Calculated properties

| Formula | Case | Theory | Remark | Result |
|---|---|---|---|---|
| reaction Rh(acac)2* + H* → Rh(acac)* + Hacac* on Si-terminated MnP-type RhSi(011) (axes b < a < c) | Hacac: acetylacetone (enol), acac: acetylacetonate | r2SCAN+rVV10//rev-vdW-DF2 | this method puts whole depositions too far uphill | reaction energy (each species adsorbed separately) -0.29 eV |
| clean (110) surface of tungsten | reaction C2H5O* + H2 → EtOH + H* at a full inhibitor layer of ethanol (bound by EtOH → C2H5O* + ½ H2; 6.7 per nm²), supercell area of 1.48 nm² | RPBE//r2SCAN+rVV10 | r2SCAN+rVV10 missed its lab check on layers' densities and losses | reaction energy (from the separated reactants to the adsorbed products) 0.22 eV; reaction energy (from the separated reactants to the separated products) -0.66 eV; reaction energy (from the separated reactants to the separated products, with the surface annealed) -0.81 eV; desorption energy of the gaseous product -0.88 eV |
| LaF3(0001) | ligand transfer F* + SiCl4 → Cl* + SiFCl3, which hands Cl to a top La atom (originally bonded to 9 F; already with 2 Cl in place of as many F), 1.33 nm² cell | RPBE//r2SCAN+rVV10 | not checked against measurements; other bonds change too | reaction energy (from the separated reactants to the separated products) -0.30 eV; reaction energy (from the separated reactants to the adsorbed products, before desorption) -0.04 eV; desorption energy of the gaseous product -0.26 eV |
| SiH3N(CH3)2* → N(CH3)2* + SiH3* on Si-terminated tetragonal MoSi2(112) | - | RPBE//rev-vdW-DF2 | not checked against measurements | reaction energy (each species adsorbed separately) -0.90 eV |
| reaction MoH2(Cp)* → MoH(Cp)* + H* on Mo/N-terminated β-Mo2N(001) | - | RPBE//rev-vdW-DF2 | this method puts whole depositions too far uphill | reaction energy (each species adsorbed separately) 0.27 eV |
| SiH2I_ads → SiHI_ads + H_ads on silicon-terminated tetragonal WSi2(112) | - | RPBE//rev-vdW-DF2 | not checked against measurements | reaction energy (each species adsorbed separately) -0.33 eV |
| dissociation of adsorbed Al(CH3CH(CH2)CH3)F2 into adsorbed AlF2 and adsorbed CH3CH(CH2)CH3 on Al/Ni-terminated NiAl(110) | - | optB88-vdW//rev-vdW-DF2 | this method puts whole depositions too far uphill | reaction energy (each species adsorbed separately) 0.78 eV |
| dissociation of adsorbed SiCl(CH3)3 into adsorbed Si(CH3)3 and Cl on Mo(110) | - | rev-vdW-DF2 | not checked against measurements | reaction energy (each species adsorbed separately) -1.63 eV |
| non-crystalline SiCN hydrogenated to 39 at.% H (cell formula Si36N22C28H54) | reaction Si-C + H2O → Si-OH + H-C of one molecule with one Si-C bond, representative scissile bond of 1.9 Å, attacked Si center bearing 1 N and 3 C, departing C bearing 1 H and 3 Si, angled 104°, 110° and 121° from that bond | rev-vdW-DF2 on r2SCAN+rVV10 geometries | the same calculation in r2SCAN+rVV10 missed its lab check on reaction energies; the glass is a bond-switching model | reaction energy (from the free gas and the empty glass, negative if favourable) 1.11 eV |
| pristine Ge(100) with tilted dimers in a p(2×2) arrangement | reaction PH3 → PH2* + H*, supercell area of 1.28 nm² | r2SCAN+rVV10 | not checked against measurements | reaction energy (from the separated reactants to the adsorbed products) -1.37 eV |
| bare TiN(100) | reaction Ru(C6H6)(chd) → Ru(chd)* + C6H6* (Ru(C6H6)(chd) = (benzene)(1,3-cyclohexadiene)ruthenium) at a full inhibitor layer of bis(dimethylamino)dimethylsilane (bound by SiMe2(NMe2)2 → SiC4H12N* + C2H6N*; 1.1 per nm²), 1.78 nm² cell | r2SCAN+rVV10 | not checked against measurements; its electronic state is in doubt | reaction energy (from the separated reactants to the adsorbed products) -0.40 eV |
| the reaction Ru(CH2CHCHCH2)* + O* → Ru(CH2CHCCH2)* + OH* on Ru(10-15) | - | RPBE//rev-vdW-DF2 | this method puts whole depositions too far uphill | reaction energy (each species adsorbed separately) 0.58 eV |
| amorphous GeS2 | reaction Ge-S + HF → Ge-F + H-S of one molecule with one Ge-S bond, at one 2.35 Å bond picked for a low transition state, with the attacked Ge bonded to 2 S, and the leaving S to 2 Ge at an angle of 83° to the bond | r2SCAN on r2SCAN+rVV10 geometries | the same calculation in r2SCAN+rVV10 missed its lab check on reaction energies; a learned potential made the glass; the attacked bond doesn't fully break | reaction energy (from the free gas and the empty glass, negative if favourable) -0.39 eV |
| elementary step SiH3Cl* + * → SiH2Cl* + H* on CoSi2(111) with Si termination | - | optB88-vdW//rev-vdW-DF2 | not checked against measurements | reaction energy (each species adsorbed separately) -0.88 eV |
| the reaction SiHCl2* → SiHCl* + Cl* on Co/Si-terminated CoSi(100) | - | rev-vdW-DF2 | not checked against measurements | reaction energy (each species adsorbed separately) 0.13 eV |
| unmodified α-Al2O3(0001) surface | etch step *OH + *OH → *O + H2O(g) (H2O forming from OH and a neighbouring OH; once the site has reacted with 2 HF), cell area 1.37 nm² | RPBE//r2SCAN+rVV10 | not checked against measurements; the initial surface may have a lower form | reaction energy (to the separated products) 1.66 eV; reaction energy (to the adsorbed products, before desorption) 1.11 eV |
| the reaction SiH3Cl* → SiH2Cl* + H* on Si-terminated NiSi2(111) | - | rev-vdW-DF2 | not checked against measurements | reaction energy (each species adsorbed separately) -0.75 eV |
| reaction Rh(MeCp)(chd)* → Rh(MeCp)* + chd* on Rh(211) | chd: 1,3-cyclohexadiene | optB88-vdW//rev-vdW-DF2 | this method puts whole depositions too far uphill | reaction energy (each species adsorbed separately) -2.18 eV |
| the reaction Ir(CH2CHCH2)(CO)3* + O* → Ir(CH2CHCH2)(CO)2* + CO2* on Ir(111) | - | rev-vdW-DF2 | this method puts whole depositions too far uphill; a bond is so stretched that an adsorbate may be little more than its pieces; a ligand is bound by another atom than usual | reaction energy (each species adsorbed separately) 0.06 eV |
| otherwise H-terminated 4H-SiC(0001) with bilayer steps | reaction CH3* + H* → CH2* + H2(g) (elimination from an adsorbed fragment; the group's H leaves with the other site's H) at an atom of a step's edge and the lower terrace's nearest (C-CH3 and Si-H), surface supercell of 2.62 nm² | rev-vdW-DF2//r2SCAN+rVV10 | not checked against measurements | reaction energy (to the separated products) 1.82 eV; reaction energy (to the adsorbed products, before desorption) 1.77 eV; desorption energy of the gaseous product 0.05 eV |
| amorphous InGaZnO4 with 6.9 OH per nm² | reaction O-H* + Ru(EtCp)2 → O-Ru(EtCp)* + EtCpH (Ru(EtCp)2 = bis(ethylcyclopentadienyl)ruthenium) at a full inhibitor layer of butanethiol (bound by BuSH + OH* → C4H9S* + H2O; 5.2 per nm²), less one molecule per cell,, 1.16 nm² cell | r2SCAN+rVV10 | not checked against measurements; a spectator ligand has slipped on or left its metal; one patch of a glass that a learned potential made; the reference layer relaxed to a lower form; the slab has a lower form | reaction energy (from the separated reactants to the adsorbed products) 3.15 eV |
| surface reaction Si3H8* + Cl* → SiH3SiH2SiH2* + HCl* on the Si-terminated Mo3Si(110) surface | - | r2SCAN+rVV10//rev-vdW-DF2 | not checked against measurements; an adsorbate has partly split | reaction energy (each species adsorbed separately) 0.76 eV |
| reaction CH* → C* + H* on Si-terminated TiSi(210) (axes b < c < a) | - | r2SCAN+rVV10//rev-vdW-DF2 | not checked against measurements; the surface itself rearranges | reaction energy (each species adsorbed separately) 0.90 eV |
| reaction Si(CH3)2(OCH(CH2N(CH3)2)(CH3))* → dmap* + Si(CH3)2* on Cu(111) | dmap: 1-dimethylamino-2-propoxide | r2SCAN+rVV10//rev-vdW-DF2 | not checked against measurements | reaction energy (each species adsorbed separately) 0.63 eV |
| elementary step SiH3CH3* + * → SiH2CH3* + H* on NbSi2(10-12) with Si termination | - | rev-vdW-DF2 | not checked against measurements | reaction energy (each species adsorbed separately) -0.69 eV |
| a-Si3N4 surface bearing 4.3 NH2 groups and 4.3 NH groups per nm² | reaction N-H* + Ru(EtCp)2 → N-Ru(EtCp)* + EtCpH (Ru(EtCp)2 = bis(ethylcyclopentadienyl)ruthenium) at a full inhibitor layer of methanesulfonic acid (bound by MeSO3H + NH2* → CH3SO3* + NH3; 3.4 per nm²), less one molecule per cell,, supercell area of 1.16 nm² | ωB97M-V//r2SCAN+rVV10 | not checked against measurements; its edge-sharing tetrahedra may be unusually reactive; one patch of a glass that a learned potential made; the separated products may be too high; the slab has a lower form | reaction energy (from the separated reactants to the separated products) 2.38 eV |
| splitting of Ta(C2H5)Br4* into TaBr4* and C2H5* on the Al3Ta(110) surface with aluminum as the outermost layer | - | optB88-vdW//rev-vdW-DF2 | this method puts whole depositions too far uphill | reaction energy (each species adsorbed separately) -1.03 eV |
| the reaction RuCl4* + SiH3* → RuCl3* + SiH3Cl* on Ru/Si-terminated CsCl-type RuSi(110) | - | RPBE//rev-vdW-DF2 | this method puts whole depositions too far uphill | reaction energy (each species adsorbed separately) -0.77 eV |
| Ti(C5H5)Cl3(ad) + AlH2(ad) → Ti(C5H5)Cl2(ad) + AlH2Cl(ad) on γ-TiAl(110) (Al-terminated) | - | r2SCAN+rVV10//rev-vdW-DF2 | this method puts whole depositions too far uphill; the energy of spin polarization is rev-vdW-DF2's; a bond is so stretched that an adsorbate may be little more than its pieces; the slab's lower magnetic state isn't used | reaction energy (each species adsorbed separately) -1.45 eV |
| a-SiO2 slab with 4.1 surface OH per nm² | reaction O-H* + MoO2Cl2 → O-MoO2Cl* + HCl at a full inhibitor layer of butylphosphonic acid (bound by BuPO3H2 + OH* → PC4H10O3* + H2O; 3.4 per nm²), supercell area of 1.45 nm² | HSE06-D3(BJ)//r2SCAN+rVV10 | not checked against measurements; one patch of a glass that a learned potential made; the separated products may be too high; the slab has a lower form | reaction energy (from the separated reactants to the separated products) 0.85 eV |
| amorphous TiO2 with 4.1 OH per nm² | reaction Hf(MeCp)2Me(OMe) → Hf(MeCp)2(OMe)* + Me* (Hf(MeCp)2Me(OMe) = methoxo(methyl)bis(methylcyclopentadienyl)hafnium), 1.46 nm² cell | HSE06-D3(BJ)//r2SCAN+rVV10 | not checked against measurements; one patch of a glass that a learned potential made | reaction energy (from the separated reactants to the adsorbed products, with the surface annealed) -1.77 eV |
| surface reaction Ti(CH3)2Cl2* + H* → Ti(CH3)Cl2* + CH4* on the Al-terminated Al3Ti(110) surface | - | optB88-vdW//rev-vdW-DF2 | this method puts whole depositions too far uphill | reaction energy (each species adsorbed separately) -0.20 eV |